Calculated properties

With r²SCAN+rVV10, we obtain for a surface O atom (bonded to Si, and to Hf of the adsorbate; 0.4 Å below the adsorbate-free surface's top heavy atom) beside the adsorbed product of the step Hf-O-H* + InMe3 → Hf-O-InMe2* + CH4 (earlier: HfCl4 binds at O-H and loses Cl as HCl, then H2O replaces the grafted group's Cl with OH, releasing HCl (three times)) on hydroxylated α-cristobalite SiO2(101) (single silanols, 4.9 OH/nm²) (adsorption density 0.61 nm⁻²) (remark: the product may have lower forms) an internuclear distance of the oxygen-silicon bond of 1.61 Å and an O(surface)-Hf(adsorbate) bond distance of 1.94 Å. With r²SCAN+rVV10, we obtain for a surface O atom (bonded to Si, and to Hf of the adsorbate; level with the adsorbate-free surface's top heavy atom) beside the adsorbed product of the step O-H* + Hf(NEtMe)4 → O-Hf(NEtMe)3* + HNEtMe on Si(100)-(2×1) with every dimer capped by one OH and one H, the OH groups aligned on one side of the row (adsorption density 0.85 nm⁻²) (remark: the product may have lower forms) an internuclear distance of the oxygen-silicon bond of 1.64 Å and an O(surface)-Hf(adsorbate) bond distance of 1.96 Å.